DFT results

Within DFT-PBEsol, rhombohedral intermetallic RbMg<sub>2</sub>Zn<sub>2</sub>Bi<sub>3</sub> (#166) is found to have an energy of formation of -0.17 eV per atom.
Within DFT-r2SCAN, orthorhombic intermetallic Fe<sub>2</sub>MnNi<sub>5</sub> (#47) is found to have a net moment of 1.64 μB per atom.
C10Br22 (P-1) (-0.8% biaxial strain in the (100) plane) was studied in rVV10, where its volume equals 24.3 Å³ per atom.
Within DFT-r2SCAN, cubic intermetallic TaTi<sub>2</sub> (#227) (on the lattice of TaV2) is found to have a net moment of 0.61 μB per atom.